Calculated properties

WC predicts that orthorhombic Ag$_2$HgSiS$_2$Te$_2$ (Aem2) has a calculated energy band gap of 0.6 eV. HSE06+D3(BJ) gives triclinic C$_{10}$H$_{12}$N$_2$S$_4$ (P$\bar{1}$) a calculated energy band gap of 3.8 eV.